MACE-MPA-0 (machine-learned potential) run on PdRhRu12 (P2/m) finished: shear modulus (Hill average) = 185.9 GPa, Young's modulus (Hill average) = 462.3 GPa, highest zone-centre vibration of the computed cell = 213.7 cm⁻¹, energy of mixing from PdRu6 and RhRu6 in the R-3m structure = 8.447 meV/atom, Poisson's ratio (Hill average) = 0.243, longitudinal speed of sound in a polycrystal = 6.772 km/s
HSE06 run on Si2TaZr3 (Fmm2), (110)-oriented surface, slab thickness = 4.5 Å finished: work function = 3.6 eV
PBEsol run on Sr2NiCu (R3m), (11-20) surface, 6.2 Å film finished: density of states within about 0.2 eV of the Fermi level = 0.799 states/eV per atom
r2SCAN run on ordered Mg0.75Zn0.25Cu2 (Cm) finished: lattice constant a = 8.483 Å, lattice constant b = 4.894 Å, lattice constant c = 8.423 Å
BLYP run on AuGeLa2 (P4/mmm), (110)-oriented surface, slab thickness = 5.1 Å finished: theoretical band gap = 0.0 eV
r2SCAN run on BaI2O6 (C2/c), La_Ba defect, 1 out of 4 finished: substitution energy = 0.1 eV
r2SCAN+D3(BJ) run on AlN6Sc4Y (C2/m), (100)-oriented surface, slab thickness = 14.2 Å (remark: doubtful: the cell's symmetry or starting geometry may have kept it from a lower structure) finished: surface energy = 3.2 J/m²
r2SCAN run on BiCu2Sn (P-3m1) finished: density of states within about 0.2 eV of the Fermi level = 0.379 states/eV per atom
SevenNet-l3i5 (machine-learned potential) run on AsS2Y3 (Immm) finished: lowest optical phonon at the zone centre (negative if imaginary) = 75.31 cm⁻¹
PBEsol run on Al3Hf2Ni (R-3m), Mn_Hf defect, 1 out of 8 (remark: doubtful) finished: net spin moment of the cell = 1.926 μB, largest spin moment on one atom = 2.675 μB
r2SCAN+D3(BJ)-ATM run on BaSr3Zn2 (C2/m), (110) surface, 12.8 Å film finished: density of states within about 0.2 eV of the Fermi level = 1.163 states/eV per atom
r2SCAN run on BeCsF3 (P212121), (001)-oriented surface, slab thickness = 6.5 Å finished: electron affinity = 0.3 eV
N12-SX run on BaCuSF (barium copper sulfur fluoride) (P4/nmm), (100)-oriented surface, slab thickness = 16.1 Å finished: theoretical smallest direct gap = 2.438 eV [measured: BaCuSF (P4/nmm): band gap = 3.2 eV (298 K, bulk sample, undoped)]
PBEsol run on CaZr5N6 (C2/m), (010) surface, 9.7 Å film (remark: doubtful) finished: density of states within about 0.2 eV of the Fermi level = 0.352 states/eV per atom
r2SCAN run on AgPd4 (R-3m), (10-11)-oriented surface, slab thickness = 4.8 Å finished: mean distance to the nearest neighbour = 2.640 Å, distance between the film's outermost nuclei = 4.344 Å, shortest distance between two atoms = 2.599 Å
r2SCAN+rVV10 run on GeSb2Te4 (GST124) (Pbam) finished: lattice constant a = 8.024 Å, lattice constant b = 14.02 Å, lattice constant c = 4.161 Å
BLYP run on AsCa2CdSb (Cmc21), (100)-oriented surface, slab thickness = 8.8 Å finished: ionization potential = 3.4 eV
PBEsol run on Ge2NiPdPt2 (P3m1), Au_Pt defect (next to 4 Ge, 3 Pd and 3 Pt), 1 out of 12 finished: density of states within about 0.4 eV of the Fermi level = 0.357 states/eV per atom
r2SCAN run on Au2Ca2PSb (P3m1), Bi_Sb defect, 1 out of 9 finished: substitution energy = 0.8 eV
PBEsol run on AlMnS4Y (Imma), neutral V_Y defect, 28-atom simulation cell (remark: not the ground state) finished: density of states within about 0.4 eV of the Fermi level = 0.261 states/eV per atom, spin polarisation near the Fermi level = 75.20 %, net spin moment of the cell = 16.81 μB, largest spin moment on one atom = 3.774 μB
HSE06 run on ordered Sr1.25Ca0.75Ni (P1) (remark: doubtful: it includes the strain energy of another functional's geometry) finished: energy of formation = 0.0 eV per atom
LDA run on AlCuIrMg (F-43m), Ni_Ir defect, 1 out of 8 (remark: doubtful) finished: density of states within about 0.4 eV of the Fermi level = 0.373 states/eV per atom
SevenNet-0 (machine-learned potential) run on Cs2F2I4Ru (I4/mmm) (remark: doubtful: it relaxed to a cell whose proportions differ from the given one's by over 8%) finished: volume = 39 Å³ per atom
PBEsol run on ordered Sn0.4Ge0.6 (Cm), neutral V_Sn defect (site 4 of 4), Sn-rich case, periodic cell with 30 atoms finished: defect formation energy = 2.4 eV
SCAN+rVV10 run on BiCaClO2 (P21/m) finished: theoretical smallest direct gap = 4.165 eV
PBEsol run on AlTaTiW, (110) film, thickness ≈ 12 Å, Ag substituted for the outermost Al finished: theoretical band gap = 0.0 eV
r2SCAN run on AsBaGaRh2 (I4mm), Al_Ga defect, 1 out of 5 finished: substitution energy = 0.0 eV
rVV10 run on fcc neptunium dihydride, (111)-oriented surface, slab thickness = 5.9 Å (remark: not the ground state) finished: work function = 3.5 eV
PBEsol run on CuPd2Zr (I4/mmm), (100)-oriented surface, slab thickness = 5.9 Å finished: surface energy = 2.2 J/m²
LDA run on Cd3MgSTe3 (R3m), (11-20)-oriented surface, slab thickness = 8.9 Å finished: ionization potential = 5.7 eV
r2SCAN+rVV10 run on PtS2 (platinum disulfide) (Pbca), sheet, 1-layer finished: electron affinity = 3.7 eV
HSE06 run on spinel Cu2GeO4, Ru_Cu defect, 1 out of 8 (remark: doubtful) finished: theoretical widest gap near the Fermi level = 0.979 eV